DFT results

We ran r²SCAN+D3(BJ) on C10H16N4O4 (P2_1/c) (at a pressure of 1 GPa) and found that its lowest zone-centre optic mode frequency (negative when imaginary) is 24.24 cm^-1. When ZnAgGd2 (P4/mmm) (-1% biaxial strain parallel to (001)) is calculated with DFT (PBEsol), the lattice strain Δd/d_0 of the (001) planes is 1.289 %.